Calculated properties

transfer of one fluorine atom from adsorbed Al(CH<sub>3</sub>CH(CH<sub>2</sub>)CH<sub>3</sub>)F<sub>2</sub> to the Al/Ir-terminated IrAl(110) surface leaving adsorbed Al(CH<sub>3</sub>CH(CH<sub>2</sub>)CH<sub>3</sub>)F by r²SCAN+rVV10//rev-vdW-DF2 (remark: the same calculation in rev-vdW-DF2 missed its lab check) -> barrier height from the adsorbed reactant to the transition state 0.85 eV, transition-state energy referenced to the vapor-phase reactant -1.63 eV
gaseous YH(vinyl)2, name: hydridodivinylyttrium by r²SCAN-D4//ωB97X-D3(BJ) (remark: not checked against measurements) -> first vertical ionization energy 8.27 eV, IP_ad (cation rearranges during geometry optimization) 5.27 eV, VEA 0.41 eV, adiabatic electron affinity E<sub>ea</sub> 0.60 eV, first VDE of the corresponding monoanion 0.75 eV
free-standing rhombohedral (R3) HfO<sub>2</sub>(111) slab with 5 cation layers, indexed on a 5.1 × 5.1 × 5.1 Å cell, 1×2 cell, with 1 × (O²⁻ added on the positive face and O²⁻ taken off on the negative face) per 88 Å² cell, faces named by its polarization as cut by r²SCAN+rVV10 (remark: not checked against measurements; the film left that phase as it relaxed, and what it became depends on the search) -> excess stress per surface in the direction of the 7.13 Å cell edge (positive values tensile) -0.14 N/m, surface excess stress per side of the slab, at right angles to the 7.13 Å cell axis (negative if compressive) 3.73 N/m, per-face excess shear stress magnitude along the 7.13 Å cell vector 1.97 N/m
near-interface Si dangling bond (back bonds: 2 Si, 1 O) in an Al<sub>2</sub>O<sub>3</sub>/SiO<sub>2</sub>/Si(001) stack, 0.5 Å from the bottom SiO<sub>2</sub>/Si(001) interface (interface 4), on the Si side by HSE06 (remark: one site in one model; this method failed its lab check) -> effective U for charge state 0 0.86 eV
amorphous Ga-Zn mixed oxide with a molar Ga-to-Zn ratio of 1:5, O atom (bonded to 1 Ga and 2 Zn; 3.16 Å from the defect) at an O vacancy holding one H (charge -1; as H on metal; the missing O was bonded to 4 Zn; nearest metals Zn at 1.8 Å, Zn at 1.8 Å, Zn at 2.2 Å, Zn at 2.7 Å and Zn at 3.3 Å) by LAK on r²SCAN geometries (remark: such values missed their lab check; a learned potential made the glass; metals trap two of the electrons, and in HSE06 such forms are almost never as stable as charge +1) -> C_Q(¹⁷O) 4.67 MHz
melt-quenched amorphous InGaZnO<sub>4</sub> (quench rate 3 K/ps), O atom (bonded to 1 In, 2 Ga and 1 Zn; to 1 In, 1 Ga and 1 Zn without the defect; 2.47 Å from the defect) at interstitial H (charge -1; as H on metal; nearest metals In at 1.8 Å, Ga at 2.1 Å, Ga at 2.6 Å, Ga at 2.8 Å and Ga at 2.8 Å) by r2SCAN (remark: not checked against measurements; a learned potential made the glass; usually not the lowest form at this charge; includes a lasting rearrangement of the glass; without the cell's charged background, about 0.2 eV higher per unit of positive charge; with the core hole its sign may differ) -> O 1s XPS binding energy shift (initial-state approximation) referenced to the mean of all O sites in the defect-free film 0.13 eV, initial-state O 1s core-level binding energy shift relative to the same atom in the defect-free structure 0.36 eV
aqueous reaction H2O + Zn(OH)(OZn(OH)(H2O)2)(H2O)2 → Zn(OH)2(H2O)2 + Zn(OH)2(H2O)2, solutes in molecular (undissociated) form, 1 M in pure water, implicit solvation only by ωB97M-V/SMD//B3LYP-D4 (remark: checked against only a few measurements) -> reaction Gibbs energy Δ<sub>r</sub>G at 25 °C 50.4 kJ/mol, electronic energy of reaction 92.9 kJ/mol
a free-standing (111) film of 4 cation layers cut from cubic (Fm-3m) ZrO2, bare, held to its symmetry by one-shot HSE06 on r²SCAN+rVV10 orbitals and geometries (remark: not checked against measurements; keeps its phase only while its symmetry is held) -> γ<sub>surf</sub> (mean of both faces) 0.97 J/m^2, relative energy ΔE referenced to monoclinic P21/c bulk 511.7 meV per cation
wurtzite-structure AlN containing 8.33 at.% calcium and 8.33 at.% titanium relative to total cations, (0001) film, -1% biaxial strain, one Al<sub>40</sub>Ca<sub>4</sub>Ti<sub>4</sub>N<sub>48</sub> SQS by r²SCAN+rVV10 -> mean BEC of Al perpendicular to c 2.58 e, mean transverse (Born) effective charge Z*<sub>T</sub> of Al for displacement and polarization along c 2.72 e, mean BEC of Ca perpendicular to c 2.19 e, mean transverse (Born) effective charge Z*<sub>T</sub> of Ca for displacement and polarization along c 2.38 e, mean BEC of Ti perpendicular to c 3.47 e, mean transverse (Born) effective charge Z*<sub>T</sub> of Ti for displacement and polarization along c 3.87 e
Ti(N(CH3)2)2(C2H4)Cl adsorbed on Al-terminated γ-TiAl(110) by rev-vdW-DF2 -> minimum bond length from adsorbed-species titanium to surface aluminum 2.72 angstrom, shortest Ti(adsorbate)–Ti(surface) bond length 3.00 angstrom, minimum bond length from adsorbed-species carbon to surface aluminum 2.31 angstrom, minimum bond length from adsorbed-species nitrogen to surface aluminum 1.93 angstrom, minimum bond length from adsorbed-species chlorine to surface aluminum 2.40 angstrom, maximum Ti-C bond length within the adsorbate 2.33 angstrom
CaLiSi<sub>2</sub> (Pnma), DFT-r2SCAN optimised structure, b<sub>0</sub> < a<sub>0</sub> < c<sub>0</sub> by r2SCAN -> Sharvin conductance per unit area through the (001) plane 0.193 ×10¹⁵ S/m², Sharvin conductance per unit area through the (100) plane 0.212 ×10¹⁵ S/m², Sharvin conductance per unit area through the (010) plane 0.368 ×10¹⁵ S/m², Sharvin conductance per unit area through the (110) plane 0.359 ×10¹⁵ S/m², Sharvin conductance per unit area through the (101) plane 0.204 ×10¹⁵ S/m², Sharvin conductance per unit area through the (011) plane 0.356 ×10¹⁵ S/m²
gas-phase dissociative ionization e⁻ + SnCl2(SMe2) → SnCl(SMe2) + Cl⁺ + 2 e⁻ by ωB97M-V//ωB97X-D3(BJ) (remark: not checked against measurements) -> thermodynamic energy threshold E<sub>thr</sub> at 0 K 17.05 eV
the reaction BHN(C(CH3)(NCH(CH3)2))(CH(CH3)2)* → iPr-amd* + BH* on Cu(111), iPr-amd: N,N'-diisopropylacetamidinate by r²SCAN+rVV10//rev-vdW-DF2 (remark: not checked against measurements) -> reaction energy with each species adsorbed separately 0.97 eV
α-quartz silicon dioxide, As<sub>Si</sub>-V<sub>O</sub>, overall spin moment 0 μB when the defect charge is +1, 1 μB when it is 0, metastable arrangement when it is 0 by HISS (remark: other motions may carry the capture; one vibration describes it poorly; from an extrapolated curve; such barriers missed their lab check, and real ones can be far lower) -> activation barrier for capture of a hole at charge 0, Marcus model 0.37 eV
MoF<sub>6</sub> adsorbate on a bare β-Ga<sub>2</sub>O<sub>3</sub>(010) slab, coverage 0.73 per nm², reacted: split into MoF4 (on Ga and O) and 2 × F (on Ga), 2 Mo-F bonds opened by ωB97M-V//r²SCAN+rVV10 (remark: not checked against measurements; the surface is metastable, as it has a lower form; other products may be lower) -> adsorption energy of the reacted state relative to the gas-phase molecule (negative if exothermic) -5.18 eV
gas-phase reaction Ti(tBu)Cl3 → TiHCl3 + Me2C=CH2 by CCSD(T)//PBE0-D3(BJ) (remark: not checked against measurements; the saddle lies below the separated products) -> enthalpy of activation at 298 K (one step) 139.9 kJ/mol
gas-phase reaction ZrF → Zr + F by r²SCAN-D4//PBE0-D3(BJ) (remark: not checked against measurements; a ground state's spin is unsure; spin-orbit coupling is treated only roughly) -> enthalpy of bond dissociation at 298 K 627.5 kJ/mol
the reaction (CH3)3CN* → CH3C(CH2)(CH3)N* + H* on Mo/N-terminated β-Mo2N(001) by RPBE//rev-vdW-DF2 (remark: not checked against measurements) -> reaction energy with each species adsorbed separately 0.13 eV
the transition state of the gas-phase oxygen transfer CrO2Cl2 + CO → CrOCl2 + CO2, singlet path by ωB97X-D3(BJ) (remark: spin-contaminated) -> breaking chromium–oxygen bond distance 1.65 angstrom, Mayer bond order of the scissile chromium–oxygen bond 1.27, forming C–O bond length 1.81 angstrom, Mayer bond order between the bond-forming C and O atoms 0.43
H-terminated Si<sub>0.5</sub>Ge<sub>0.5</sub>(100)-(2×1) with one H per dimer atom, etch step (*Ge)2(*SiH)Ge(OH) + H2O(g) → (*Ge)(*SiH)Ge(OH)2 + *GeH (H2O breaking the Ge-Ge back bond), 1.22 nm² surface cell by r²SCAN+rVV10 (remark: this method missed its lab check on barriers; one random arrangement of the alloy) -> E<sub>act</sub> (adsorbed reactants → TS) 1.61 eV, relative TS energy (separated reactants = 0) 1.12 eV, E<sub>a</sub>,rev 0.78 eV
germanium (Ge) (Fd-3m), Al_Ge at the (111) extrinsic stacking fault, defect charge -1, its bulk site taken as zero by PBEsol on rescaled r²SCAN geometries (VASP) (remark: not checked against measurements) -> site energy at 1.2 Å from the fault center (cubic stacking) 0.004 eV, site energy ΔE in a hexagonal (ABA) stacking environment, 2.0 Å from the central plane of the planar defect 0.011 eV, site energy ΔE in a hexagonal (ABA) stacking environment, 4.5 Å from the central plane of the planar defect 0.006 eV
non-crystalline Si<sub>3</sub>N<sub>4</sub> with 4.3 surface NH<sub>2</sub> and 4.3 surface NH per square nanometer, MoO2Cl2 adsorbed on a full inhibitor layer of dichlorodimethylsilane (bound by SiMe2Cl2 + H* → SiC2H6Cl* + HCl; 2.6 per nm²), surface cell area 1.16 nm², p = 10 Pa by transition-state theory on optB88-vdW//r²SCAN+rVV10 (remark: not checked against measurements; one patch of a glass that a learned potential made; the slab has a lower form; with estimated vibrations) -> common logarithm of the fraction of sites occupied by the intact molecule at equilibrium at 400 °C, disregarding reactions -9.0
interstitial H in amorphous In-Zn-O with an In/Zn atomic ratio of 1/2, 156-atom supercell, sample 5, E<sub>F</sub> at the CBM, referenced to ½H<sub>2</sub> by HSE06 (remark: a learned potential made the glass; not checked against measurements) -> formation energy E^f[X^q] of the lowest-energy site, q = +1 -1.29 eV, energy of formation at the most favourable site (charge -1, only the hydride included at -1) 1.05 eV
amorphous Ga-Zn mixed oxide with a molar Ga-to-Zn ratio of 2:1, Ga atom (bonded to 4 O; 2.70 Å from the defect) at interstitial H (charge -1; as a hydroxyl; nearest metals Ga at 2.4 Å, Zn at 2.4 Å, Ga at 2.7 Å, Ga at 2.9 Å and Ga at 2.9 Å) by r2SCAN (remark: such values missed their lab check; a learned potential made the glass; metals trap two of the electrons, and in HSE06 such forms are almost never as stable as charge +1; includes a lasting rearrangement of the glass) -> ⁷¹Ga QCC (C_Q) -21.4 MHz, quadrupole asymmetry parameter η 0.41
gas-phase abstraction Ru(acac)2(CO)2 + H → Ru(CH3C(O)CHC(CH2)O)(acac)(CO)2 + H2, acac: acetylacetonate by PBE0-D3(BJ)//ωB97X-D3(BJ) (remark: the same calculation in ωB97M-V missed its lab check on activation energies) -> 298 K activation enthalpy for the doublet channel measured from the separated-reactant asymptote 15.4 kJ/mol
GeSi<sub>3</sub> (P-4m2), Na<sub>Si</sub> defect, ordered alloy, Wyckoff 2g, site coordination 2 Si + 2 Ge, d<sub>avg</sub> = 2.38 Å by r2SCAN (remark: the spin is unsure) -> number of unpaired electrons (q = +1) 2, number of unpaired electrons (q = -2) 1, Na site-projected magnetic moment inside the PAW augmentation sphere, defect charge +1 0.03 μB, Na site-projected magnetic moment inside the PAW augmentation sphere, defect charge -2 0.01 μB
Ru(dmbd)(CO)2 adsorbed on Ru(10-15), dmbd: 2,3-dimethylbutadiene by r²SCAN+rVV10//rev-vdW-DF2 (remark: the same calculation in rev-vdW-DF2 missed its lab check; a bond is so stretched that an adsorbate may be little more than its pieces) -> formation energy referenced to solid Ru and gas-phase CH<sub>4</sub>, H<sub>2</sub>O and H<sub>2</sub> 5.17 eV
gaseous SiMeBr2, name: dibromo(methyl)silicon by r²SCAN-D4//ωB97X-D3(BJ) (remark: not checked against measurements) -> first vertical ionization energy 8.26 eV, adiabatic ionization energy 7.24 eV, VEA 1.28 eV, adiabatic electron affinity E<sub>ea</sub> 2.18 eV, first VDE of the corresponding monoanion 2.88 eV
NH<sub>3</sub> adlayer on the Rh(111) surface, surface cell area 1.01 nm² by harmonic free energies on optB88-vdW//rev-vdW-DF2 (remark: rough, and ignores reactions) -> equilibrium θ under NH<sub>3</sub> (10 Pa, 200 °C) 0.0 per nm², equilibrium θ under NH<sub>3</sub> (10 Pa, 300 °C) 0.0 per nm², equilibrium θ under NH<sub>3</sub> (10 Pa, 400 °C) 0.0 per nm²
Rh<sub>2</sub>Si (Pnma), V<sub>Rh</sub> defect by PBEsol + transition-state theory with r²SCAN vibrations (remark: the same calculation in r2SCAN missed its lab check on diffusion in compounds) -> log10 D<sub>d</sub> ∥ a (defect diffusivity in cm²/s, T = 300 °C) -16.1
gaseous GeCl2(OH2), name: aquadichlorogermanium by B2GP-PLYP-D3(BJ)//ωB97X-D3(BJ) (remark: not checked against measurements) -> first vertical ionization energy 9.87 eV, adiabatic ionization energy 9.06 eV, adiabatic EA with the anion optimized to a complex of weakly interacting fragments 1.34 eV, vertical detachment energy of the anion (weakly bound fragments) 2.04 eV
gas-phase dissociative ionization e⁻ + InCl(NMe3) → In(NMe3)⁺ + Cl + 2 e⁻ by r²SCAN-D4//ωB97X-D3(BJ) (remark: not checked against measurements) -> thermodynamic energy threshold E<sub>thr</sub> at 0 K 9.46 eV